Task: estimate the binary-encounter-Bethe (BEB) theory on G0W0 levels//ωB97X-D3(BJ) result for gaseous mmp (name: 1-methoxy-2-methyl-2-propoxyl radical) (remark: not checked against measurements).
Answer: total electron-impact ionization cross section Q_ion(70 eV) 17.1 Å², total electron-impact ionization cross section Q_ion(100 eV) 17.0 Å², total electron-impact ionization cross section Q_ion(200 eV) 13.9 Å², total electron-impact ionization cross section Q_ion(500 eV) 8.28 Å² and total electron-impact ionization cross section Q_ion(1000 eV) 5.06 Å²

Q: What does binary-encounter-Bethe (BEB) theory on G0W0 levels//ωB97X-D3(BJ) give for gaseous ZnPh2 (name: diphenylzinc) (remark: not checked against measurements)?
A: The total electron-impact ionization cross section Q_ion(70 eV) is 31.2 Å², the total electron-impact ionization cross section Q_ion(100 eV) is 30.4 Å², the total electron-impact ionization cross section Q_ion(200 eV) is 24.4 Å², the total electron-impact ionization cross section Q_ion(500 eV) is 14.6 Å² and the total electron-impact ionization cross section Q_ion(1000 eV) is 9.01 Å².

Q: What does binary-encounter-Bethe (BEB) theory on G0W0 levels//ωB97X-D3(BJ) give for gaseous ScO(OH) (name: hydroxooxoscandium) (remark: not checked against measurements)?
A: The total electron-impact ionization cross section Q_ion(70 eV) is 8.45 Å², the total electron-impact ionization cross section Q_ion(100 eV) is 8.45 Å², the total electron-impact ionization cross section Q_ion(200 eV) is 7.05 Å², the total electron-impact ionization cross section Q_ion(500 eV) is 4.32 Å² and the total electron-impact ionization cross section Q_ion(1000 eV) is 2.67 Å².

Q: What does binary-encounter-Bethe (BEB) theory on G0W0 levels//ωB97X-D3(BJ) give for gaseous Al(NH2)3 (name: triamidoaluminium) (remark: not checked against measurements)?
A: The total electron-impact ionization cross section Q_ion(70 eV) is 11.5 Å², the total electron-impact ionization cross section Q_ion(100 eV) is 11.2 Å², the total electron-impact ionization cross section Q_ion(200 eV) is 8.83 Å², the total electron-impact ionization cross section Q_ion(500 eV) is 5.17 Å² and the total electron-impact ionization cross section Q_ion(1000 eV) is 3.12 Å².

Q: What does binary-encounter-Bethe (BEB) theory on G0W0 levels//ωB97X-D3(BJ) give for gaseous SiHMe (name: hydrido(methyl)silicon) (remark: not checked against measurements)?
A: The total electron-impact ionization cross section Q_ion(70 eV) is 7.67 Å², the total electron-impact ionization cross section Q_ion(100 eV) is 7.11 Å², the total electron-impact ionization cross section Q_ion(200 eV) is 5.26 Å², the total electron-impact ionization cross section Q_ion(500 eV) is 2.93 Å² and the total electron-impact ionization cross section Q_ion(1000 eV) is 1.74 Å².

Q: What does binary-encounter-Bethe (BEB) theory on G0W0 levels//ωB97X-D3(BJ) give for gaseous GeMe(OH)2 (name: dihydroxo(methyl)germanium) (remark: not checked against measurements)?
A: The total electron-impact ionization cross section Q_ion(70 eV) is 10.6 Å², the total electron-impact ionization cross section Q_ion(100 eV) is 10.4 Å², the total electron-impact ionization cross section Q_ion(200 eV) is 8.44 Å², the total electron-impact ionization cross section Q_ion(500 eV) is 5.03 Å² and the total electron-impact ionization cross section Q_ion(1000 eV) is 3.06 Å².

Q: What does binary-encounter-Bethe (BEB) theory on G0W0 levels//ωB97X-D3(BJ) give for gaseous ZnCpMe (name: (cyclopentadienyl)(methyl)zinc) (remark: not checked against measurements)?
A: The total electron-impact ionization cross section Q_ion(70 eV) is 17.9 Å², the total electron-impact ionization cross section Q_ion(100 eV) is 17.6 Å², the total electron-impact ionization cross section Q_ion(200 eV) is 14.4 Å², the total electron-impact ionization cross section Q_ion(500 eV) is 8.87 Å² and the total electron-impact ionization cross section Q_ion(1000 eV) is 5.53 Å².

Q: What does binary-encounter-Bethe (BEB) theory on G0W0 levels//ωB97X-D3(BJ) give for gaseous SnH3 (name: tin trihydride) (remark: not checked against measurements)?
A: The total electron-impact ionization cross section Q_ion(70 eV) is 5.76 Å², the total electron-impact ionization cross section Q_ion(100 eV) is 5.18 Å², the total electron-impact ionization cross section Q_ion(200 eV) is 3.67 Å², the total electron-impact ionization cross section Q_ion(500 eV) is 1.97 Å² and the total electron-impact ionization cross section Q_ion(1000 eV) is 1.15 Å².

Q: What does binary-encounter-Bethe (BEB) theory on G0W0 levels//ωB97X-D3(BJ) give for gaseous SnMeI3 (name: triiodo(methyl)tin) (remark: not checked against measurements)?
A: The total electron-impact ionization cross section Q_ion(70 eV) is 23.2 Å², the total electron-impact ionization cross section Q_ion(100 eV) is 21.2 Å², the total electron-impact ionization cross section Q_ion(200 eV) is 15.3 Å², the total electron-impact ionization cross section Q_ion(500 eV) is 8.35 Å² and the total electron-impact ionization cross section Q_ion(1000 eV) is 4.91 Å².

Task: estimate the binary-encounter-Bethe (BEB) theory on G0W0 levels//ωB97X-D3(BJ) result for gaseous CHFI (name: fluoroiodomethyl radical) (remark: not checked against measurements).
Answer: total electron-impact ionization cross section Q_ion(70 eV) 8.42 Å², total electron-impact ionization cross section Q_ion(100 eV) 8.11 Å², total electron-impact ionization cross section Q_ion(200 eV) 6.40 Å², total electron-impact ionization cross section Q_ion(500 eV) 3.76 Å² and total electron-impact ionization cross section Q_ion(1000 eV) 2.28 Å²

Task: estimate the binary-encounter-Bethe (BEB) theory on G0W0 levels//ωB97X-D3(BJ) result for gaseous GaCl(PH3) (name: chloro(phosphine)gallium) (remark: not checked against measurements).
Answer: total electron-impact ionization cross section Q_ion(70 eV) 12.3 Å², total electron-impact ionization cross section Q_ion(100 eV) 11.6 Å², total electron-impact ionization cross section Q_ion(200 eV) 8.90 Å², total electron-impact ionization cross section Q_ion(500 eV) 5.25 Å² and total electron-impact ionization cross section Q_ion(1000 eV) 3.24 Å²

Task: estimate the binary-encounter-Bethe (BEB) theory on G0W0 levels//ωB97X-D3(BJ) result for gaseous GeF2(NH2) (name: amidodifluorogermanium) (remark: not checked against measurements).
Answer: total electron-impact ionization cross section Q_ion(70 eV) 7.72 Å², total electron-impact ionization cross section Q_ion(100 eV) 7.89 Å², total electron-impact ionization cross section Q_ion(200 eV) 6.76 Å², total electron-impact ionization cross section Q_ion(500 eV) 4.23 Å² and total electron-impact ionization cross section Q_ion(1000 eV) 2.63 Å²

Task: estimate the binary-encounter-Bethe (BEB) theory on G0W0 levels//ωB97X-D3(BJ) result for gaseous SnHBr2 (name: dibromohydridotin) (remark: not checked against measurements).
Answer: total electron-impact ionization cross section Q_ion(70 eV) 13.2 Å², total electron-impact ionization cross section Q_ion(100 eV) 12.1 Å², total electron-impact ionization cross section Q_ion(200 eV) 8.82 Å², total electron-impact ionization cross section Q_ion(500 eV) 4.84 Å² and total electron-impact ionization cross section Q_ion(1000 eV) 2.85 Å²